According to r2SCAN on r2SCAN+rVV10 geometries, 2H-WSe2 (space group P63/mmc) with Fe replacing 4.17% of the W atoms (6.7×10²⁰ cm⁻³) (bulk layered structure, periodic neutral dopants, host r2SCAN+rVV10 lattice, Wyckoff site symmetry -6m2, SOC off) (remark: not checked against measurements; another form is close in energy, and other methods may prefer it; the valence band edge is ill-defined) has a centroid of the second-lowest minority-spin Fe d band in the conduction band, measured from the valence band maximum of 2.00 eV, a bottom of the second-lowest minority-spin Fe d level in the conduction band above the valence band edge of 1.90 eV, an upper edge of the second-lowest minority-spin Fe d level in the conduction band relative to the VBM of 2.06 eV, an occupation of the second-lowest resonant Fe d level in the conduction band, spin-minority channel of 0.0 % and a Fe weight of the second-lowest minority-spin Fe d state in the conduction band of 57 %.